Compound & Space group & System & Method & Remark & Result \\
\hline
ordered WSe$_{1.25}$Te$_{0.75}$ & Cm, No. 8 & +3.6% axial strain in the [010] direction & rev-vdW-DF2 & - & computed smallest direct gap 1.017 eV \\
alpha-H$_{2}$O$_{4}$U & - & ε$_{biax}$ = +3% in the (100) plane & r2SCAN & - & E$_{strained}$ − E$_{unstrained}$ 5.255 meV atom⁻¹; avg. in-plane stress (+ = tension) 2.325 GPa \\
C$_{10}$HgMn$_{2}$O$_{10}$ & P$\bar{1}$, No. 2 & ε$_{biax}$ = +4.5% in the (010) plane & RS-DDH & - & computed energy gap 5.01 eV \\
ordered In$_{0.875}$Ga$_{0.125}$Sb$_{0.625}$As$_{0.375}$ & P3m1, No. 156 & 8 GPa & MACE-MPA-0+D3(BJ) (machine-learned potential) & - & cell volume per atom 28.0 Å3/atom \\
HfLu$_{2}$O$_{6}$Sr & R$\bar{3}$, No. 148 & ε$_{biax}$ = -1% in the (0001) plane & HSE06 & - & (0001) out-of-plane strain 0.561 % \\
Pb3SnSe3Te & Amm2 & - & MACE-MPA-0 (machine-learned potential) & - & cell volume per atom 31.0 Å3/atom \\
Ag$_{4}$F$_{2}$Te & I4/mmm, No. 139 & - & SevenNet-l3i5+D3(BJ) (machine-learned potential) & without LO-TO splitting & top zone-centre optical mode 442 cm^-1 \\
InSbSeTe$_{2}$ & R3m, No. 160 & 6 GPa & r2SCAN+D3(BJ) & - & optical reflectance for 589 nm light 53.78 %; refractive index at 589 nm 4.402; k (589 nm) 2.986; refractive index at 193 nm 1.380; k (193 nm) 1.827 \\
Al$_{5}$AsIn$_{2}$P$_{6}$ & R3m, No. 160 & ε$_{biax}$ = -0.75% in the (11$\bar{2}$0) plane & HSE06 & - & computed smallest direct gap 2.744 eV; E$_{strained}$ − E$_{unstrained}$ 1.341 meV atom⁻¹; avg. in-plane stress (+ = tension) -1.277 GPa \\
Se$_{2}$Te & C2, No. 5 & - & optB88-vdW & - & formation energy per atom -0.02 eV atom⁻¹ \\
H$_{6}$RhY & R$\bar{3}$m, No. 166 & - & HSE06 & - & cell volume per atom 8.1 Å3/atom \\
ordered LiGa$_{1.5}$Al$_{0.5}$In & Immm, No. 71 & in the Zn$_{2}$Ga$_{3}$AlIn$_{2}$ lattice & HSE06 & - & computed energy gap 0.00 eV \\